Simulation summary

At the MACE-MPA-0 (machine-learned potential) level, Co2PdFe4 in I4mm shows a polycrystalline shear modulus in the Voigt-Reuss-Hill approximation of 80.22 GPa, a VRH Young's modulus of 209.6 GPa, a C11 of 244.3 GPa, a C12 of 140.1 GPa, a C13 of 153.8 GPa and a C33 of 237.4 GPa.